{"compound": "CoIr2Ru3", "space_group": "C2/m", "system": "-0.5% equibiaxial strain in (100)", "method": "PBEsol", "volume per atom [Å³ per atom]": 13.0}